Calculated properties

Na3TlCl6 in C2 by r2SCAN+rVV10 -> calculated bandgap energy 2.9 eV